PET-OMat, anharmonic (SCPH), on a structure that the potential relaxed and DFT didn't predicts that MnGaO3 [P-1] (temperature: 300) has a lowest static frequency in the superlattice at 300 K by SCPH in a learned potential of 68 cm⁻¹, a static frequency of the softest mode that doubles the cell at 300 K by SCPH in a learned potential of 71 cm⁻¹, an anharmonicity σ, with zero-point motion, at 300 K by SCPH in a learned potential of 0.22, a vibrational free energy at 300 K by SCPH in a learned potential of 42.1 meV per atom, a temperature from which it is stable by SCPH in a learned potential of 0.0 K and an anharmonicity σ, without zero-point motion, at 300 K by SCPH in a learned potential of 0.20.